Simulation summary

## rock-salt magnesium monoxide, hydrogen–sodium defect pair (H_i–Na_Mg), charge -1, spin 1/2, about C3v symmetry, nucleus: H with 1 Na at 1.84 Å, 3 Mg at 1.86 Å and 4 O at 1.95 to 2.00 Å, part of the defect and with the most spin
DD-PBE0 on HSE06 geometries results
remark: this charge is never the stable one
¹H Fermi contact coupling: 1285 MHz
axial component b of the ¹H hyperfine tensor (with A∥ = a + 2b): -0.19 MHz
atomic spin population (Voronoi partitioning): 0.550 electrons

## amorphous In-Ga-Zn oxide (In:Ga:Zn = 5:1:6), O atom (bonded to 2 In and 1 Zn; 3.43 Å from the defect) at an O vacancy (charge +2; the missing O was bonded to 4 Zn; nearest metals Zn at 2.5 Å, Zn at 2.6 Å, Zn at 2.6 Å, Zn at 2.9 Å and Zn at 3.0 Å)
LAK on r²SCAN geometries results
remark: such values missed their lab check; a learned potential made the glass
C_Q (e²qQ/h) of ¹⁷O: 4.14 MHz

## the reaction CH3OH* → CH2OH* + H* on Ru(0001) precovered with 5.9 CO per nm², 1.02 nm² cell
rev-vdW-DF2 results
remark: this method missed its lab check on clean surfaces' barriers; any barrier to entering the layer is left out
transition-state energy referenced to the vapor-phase reactant: -0.27 eV

## iodine-doped 2H-MoTe2 (P63/mmc) at a doping level of 2.6×10²⁰ atoms/cm³ (1% Te-site substitution), layered bulk, neutral dopants in a periodic supercell, undoped r2SCAN+rVV10 lattice parameters, without SOC
LAK on r²SCAN+rVV10 geometries results
remark: not checked against measurements; the sampled k-points may miss some valleys
Fermi energy measured from the bottom of the conduction band in the dopant-free host with as many added electrons and a uniform neutralizing background: 0.078 eV

## SiH3N(CH3)2* on Ni/Si-terminated NiSi(111) bearing 1.9 pre-adsorbed N,N′-dimethylacetamidinate (Me-amd) ligands per nm², 1.54 nm² cell, Me-amd: N,N'-dimethylacetamidinate
r²SCAN+rVV10//rev-vdW-DF2 results
remark: the same calculation in rev-vdW-DF2 missed its lab check on clean surfaces; the layer rearranges into a higher form than its reference, and a lower one may exist; an adsorbed state may be short-lived; the search may have missed a lower arrangement of the layer
binding energy to the surface (negative if bound): -1.17 eV

## 2H-tungsten(IV) selenide in P63/mmc, hydrogen–oxygen defect pair (H_i–O_Se), 2H polytype, at the measured lattice, charge +1, C3v symmetry, local vibrational mode: the highest of 4, mainly a stretch of O-H
DFT (r2SCAN) results
kinetic energy distribution (KED) fraction for the H atom in the defect: 0.94
kinetic energy distribution (KED) fraction for the O atom in the defect: 0.06
inclination to the c axis of the motion of the hydrogen atom in the defect: 0 °

## gas-phase dissociative ionization e⁻ + YCl2(NEt2) → YCl2 + NEt2⁺ (rearranged) + 2 e⁻
CCSD(T)//ωB97X-D3(BJ) results
remark: not checked against measurements
thermochemical reaction threshold ΔE(0 K): 9.03 eV

## amorphous In-Ga-Zn oxide (In:Ga:Zn = 1:2:1), O atom (bonded to 1 In, 1 Ga and 2 Zn; 3.62 Å from the defect) at an O vacancy holding one H (charge -1; as H on metal; the missing O was bonded to 2 Ga and 1 Zn; nearest metals Ga at 1.4 Å, Ga at 2.1 Å, Zn at 2.6 Å, Ga at 2.9 Å and Ga at 3.1 Å)
DFT (r2SCAN) results
remark: not checked against measurements; a learned potential made the glass; it may ionize in a larger cell; metals trap two of the electrons, and in HSE06 such forms are almost never as stable as charge +1; without the cell's charged background, about 0.2 eV higher per unit of positive charge; with the core hole its sign may differ
O 1s BE shift (initial state only) vs. mean O BE of the defect-free film: -0.05 eV
initial-state O 1s core-level binding energy shift relative to the same atom in the defect-free structure: 0.06 eV

## wz-AlN with Si and compensating vacancies on 6.25% and 2.08% of the cation lattice sites, respectively, (0001) film under +2% biaxial strain, one quasirandom Al44Si3N48 supercell, lowest of the unconstrained polarization-reversal paths found, 48 f.u. reversed
r²SCAN+rVV10 results
average volume per cation in the transition-state structure: 21.35 Å3
lattice parameter ratio c/a of the transition-state structure: 1.567
computed bandgap (at the transition state): 3.21 eV

## bare Co(0001), Al atom (in CH3Al; bonded to C, and to 3 Co of the surface) of reacted AlMeCl2 (split into CH3Al (on Co) and 2 × Cl (on Co)), coverage 1.19 per nm²
RPBE ΔSCF on r²SCAN+rVV10 geometries results
remark: not checked against measurements; other products may be lower
core-level Al 2p3/2 binding-energy shift (relative to Al bonded to C and 2 Cl in gaseous AlMeCl2, after adding the adsorbate-free surface's work function): -4.08 eV

## organosilicate glass (SiCOH) with CH3/Si = 1 (Si22C22O33H66 model), one NO molecule, at one supercell's bottleneck, with a closest O–H contact of 2.39 Å and its centre 2.22 Å from the nearest atom of the empty host
r²SCAN on r²SCAN+rVV10 geometries results
remark: not checked against measurements; the glass is a bond-switching model; the search can miss sites where the gas takes an electron or reacts; the gas only turns or shifts at the saddle; the barrier is only a lower bound for its path; a lower path may be missing
overall permeation barrier along the optimal minimum-energy path (MEP) through the glass, referenced to the isolated gas species: 0.29 eV
migration barrier from the lowest-energy site to the highest saddle point on the most favorable path through the glass: 0.37 eV

## isolated Mn adatom on Fe(100)
r²SCAN+rVV10 results
remark: this method missed its lab check on metal adatoms; functionals disagree on its spin
adatom adsorption energy E_ads (gas-phase atom as zero, negative if bound): -2.666 eV

## bilayer of HfSSe (S-Hf-Se from the bottom) in AbC AcB stacking, stacking listed bottom to top, anions in uppercase
HSE06-D3(BJ) on r²SCAN+rVV10 geometries results
remark: not checked against measurements
potential step ΔV (upper minus lower vacuum): -46.6 mV

## surface reaction SiF2I2_ads → SiF2I_ads + I_ads on Ti5Si3(0001), Si/Ti termination
r²SCAN+rVV10//rev-vdW-DF2 results
remark: not checked against measurements; run without spin, with rev-vdW-DF2's change with spin added; the program warned about an electronic state; an adsorbate has partly split
ΔE_rxn (species adsorbed separately): -2.05 eV

## amorphous In-Ga oxide (In:Ga = 1:2), Ga atom (neighbours O at 1.79, 1.89 and 1.90 Å; H at 1.53 Å; nearest metal Ga at 3.06 Å; 1.53 Å from the defect) at interstitial H (charge -1; as H on metal; nearest metals Ga at 1.5 Å, Ga at 1.9 Å, Ga at 2.8 Å, In at 3.0 Å and Ga at 3.1 Å)
HSE06 ΔSCF on r²SCAN geometries results
remark: not checked against measurements; a learned potential made the glass; usually not the lowest form at this charge; without the cell's charged background, about 0.2 eV higher per unit of positive charge
core-electron binding energy shift ΔCEBE of Ga 2p from the Ga mean in the defect-free film: 0.04 eV

## bixbyite yttrium sesquioxide, germanium–calcium defect pair (GeY–CaY), charge +2, spin 1, on the Y site with 6 O at a mean 2.28 Å and the Y site with 6 O at a mean 2.28 Å, about C1 symmetry, nucleus: Ge with 4 O at 1.78 to 1.80 Å, part of the defect, 2.91 Å from the atom with the most spin
hybrid DFT (HSE06) results
⁷³Ge NQCC (eQV_zz/h): 12.8 MHz
EFG asymmetry (Vxx − Vyy)/Vzz: 0.48
atomic spin population (Voronoi partitioning): -0.007 electrons
atomic s spin population ρs (PAW sphere): -0.001 electrons
atomic p spin population ρp (PAW sphere): -0.004 electrons
d-orbital spin population in the atom's PAW sphere: -0.002 electrons

## amorphous In-Ga-Zn-O (In:Ga:Zn = 2:3:1), O atom (bonded to 2 Ga and 1 Zn at 1.81 to 2.04 Å), defect-free quenched configuration #4
HSE06 on r²SCAN geometries results
remark: such values missed their lab check; a learned potential made the glass
C_Q (e²qQ/h) of ¹⁷O: 4.64 MHz

## bulk diffusion of B in Rh
r²SCAN+rVV10 results
remark: the same calculation in r2SCAN missed its lab check
relative energy of substitutional B, referenced to the most stable B state there: 1.28 eV
excess energy of B on an interstitial site over the most favorable B configuration there: 0.00 eV

## SnS-type SnGeSSe monolayer with Ge and S on top and Sn and Se on the bottom, in a form with the cell's two metals shifted opposite ways, on the polar form's lattice
DFT (r2SCAN) results
remark: not checked against measurements
total-energy difference E − E(polar): 162.83 meV per 4-atom cell

## thermally activated ALD of Ir on the (211) face of iridium by dosing bis(ethene)(cyclopentadienyl)iridium and then O3, doses: 10 Pa for 2 s then 100 Pa for 10 s, with 5 s purges
a mean-field microkinetic model on optB88-vdW//rev-vdW-DF2 (worse than guessing on published processes) results
remark: this model missed its lab check; every site acts as a step edge in the model; the precursor already loosens a ligand as it lands; the model has no sink for the precursor's carbon, so any that stays limits growth; crowding rests on a rough rule; saturation is unsure, as dense layers rebuild the surface; self-limited growth
net growth per cycle of iridium at a deposition temperature of 300 °C: 18 atoms/nm²

## amorphous InGaZnO4 surface model (OH coverage = 6.9 nm⁻²), band of the Ga-O stretch of OH bonded to Ga (the higher in wavenumber of 2 such; one mode per cell) at the reacting site before the step O-H* + WF6 → O-WF5* + HF, computational cell 1.2 nm² in area
DFT (PBEsol) results
remark: one small patch, and a learned potential made the glass
average bond length for the stretching mode: 1.785 Å

## H2F3⁻-mediated Si–N bond breaking in the Si(NH2)2(OH)-NH2 cluster model of silicon nitride in water, 3 additional explicit water molecules, 1 M etchant, associative mechanism
LC-ωPBE-D3(BJ)/SMD//B3LYP-D4 results
remark: this method missed its lab check
Gibbs free energy of the reactant complex relative to the separated reactants at 25 °C: -2.0 kJ/mol
Gibbs free energy of the first transition state (Si-F bond formation) relative to the separated reactants at 25 °C: 12.9 kJ/mol
G_rel of the 1st intermediate (adduct, T = 25 °C, referenced to separated reactants): -41.5 kJ/mol
relative Gibbs energy of the adduct INT2 (25 °C, separated reactants as zero): -37.7 kJ/mol
free energy of the second transition state (Si–N bond breaking) relative to the isolated reactants at 25 °C: -18.4 kJ/mol
Gibbs free energy of the product complex relative to the separated reactants at 25 °C: -90.6 kJ/mol

## NO3⁻ binding to [Rh(H2O)6]³⁺ in water (giving [Rh(NO3)(H2O)5]²⁺ + H2O), ligand, in any protonation state: nitrate
PBE0-D3(BJ)/SMD//B3LYP-D4 with no outer waters results
remark: the same calculation in ωB97M-V/SMD missed its lab check; the method's mean absolute error on like measurements is 10.0 log units
log10 of the complex formation constant at 25 °C: 6.8

## amorphous In-Zn oxide (In:Zn = 5:1), O atom (neighbours In at 1.99 Å (which has 4 O), In at 2.15 Å (5 O), In at 2.21 Å (5 O); 1.94 Å from the defect) at an O vacancy (charge +2; the missing O was bonded to 3 In; nearest metals In at 1.9 Å, In at 2.0 Å, In at 2.2 Å, In at 3.7 Å and In at 3.9 Å)
r²SCAN with half a core hole results
remark: such values missed their lab check; a learned potential made the glass
change in oxygen K-edge X-ray absorption onset energy from that of the same atom without the defect: -1.14 eV
O K-edge XAS centroid shift vs. the same atom in the defect-free structure: -0.57 eV

## (Ba, Mo)-codoped t-HfO2 (P42/nmc) with dopants on 3.12% and 3.12% of cation sites, respectively, fully relaxed, single Hf30BaMoO64 SQS
hybrid DFT (HSE06) results
remark: not checked against measurements; the tetragonal cell is distorted, and is tetragonal only on average
pseudocubic short-axis length: 5.093 Å
middle pseudocubic lattice parameter: 5.098 Å
maximum pseudocubic lattice parameter: 5.249 Å

## initially bare Ge(100), with buckled dimers (p(2×2)), then modified (added HBr: 4.7 per nm²), recoil ejection of Br from the surface, kick along the outward normal to the Br atom, which has 1 Br-Ge bond to the surface and is outermost, 1.28 nm² cell at 0 K
r²SCAN molecular dynamics results
remark: this method missed its lab check on differences between elements' cohesive energies
minimum recoil energy for ejection: 3.90 eV
threshold recoil energy / frozen-atom removal energy: 1.18

## interstitial H atom at the Σ5 (310)[001] symmetric tilt boundary of fluorite-structured CoSi2, A = 0.89 nm² per solute
DFT (r2SCAN) results
remark: not checked against measurements; the fracture surfaces are metastable; the host has moments that may be an artifact
Rice-Wang change in work of separation per solute atom, solute at its most stable site on either fracture surface (negative if embrittling): -0.94 eV
work of separation with solute minus that without, per area (solute at the most stable site of either fracture surface): -0.17 J m-2
free surface segregation energy E_seg (bulk CoSi2 interstitial reference, solute in its lowest-energy site on either fracture surface, exothermic negative): -1.77 eV

## the reaction Hf(NH3)I2* → HfI2* + NH3* on Hf/N-terminated HfN(100)
rev-vdW-DF2 results
remark: this method puts whole depositions too far uphill
ΔE_rxn (species adsorbed separately): -0.14 eV

## clean InP(110), reaction Sb(CH3)3(g) → Sb(CH3)2* + CH3* (dissociative adsorption; Sb(CH3)2 goes to the P atom and CH3 to the In atom) at two top atoms that face each other across a trough (bare In and bare P), 1.47 nm² cell
transition-state theory on r²SCAN+rVV10 results
remark: this method missed its lab check on barriers
log_10 k(400 °C) for barrier crossing by the adsorbed reactant (k in s⁻¹): 4.0
log_10 k(550 °C) for barrier crossing by the adsorbed reactant (k in s⁻¹): 5.6
log_10 k(700 °C) for barrier crossing by the adsorbed reactant (k in s⁻¹): 6.6

## Pt(CH3)3Cp adsorbed on Si-terminated PtSi(011) (axes b < a < c) precovered with 5.7 I per nm², slab area 1.58 × 10⁻¹⁴ cm² per cell
rev-vdW-DF2 results
remark: this method missed its lab check on clean surfaces
formation energy (against Pt(CH3)3Cp(g)): -0.43 eV

## Mo_Si at the (211) twin boundary in C11b WSi2, A = 0.85 nm² per solute
RPBE results
remark: not checked against measurements
ΔE_seg for the lowest-energy segregation site, bulk WSi2 substitutional reference (negative = attractive): -3.05 eV

## SiH3N(CH3)2 adsorbed on Si-terminated Mo3Si(110) precovered with 3.7 PF3 per nm², 1.35 nm² cell
rev-vdW-DF2 results
remark: the layer rearranges into a higher form than its reference, and a lower one may exist
max. Si-H bond length (adsorbate): 1.72 Å